First-principles data

- NaRhSe2 [R-3m]: LDA (remark: doubtful) static permittivity 19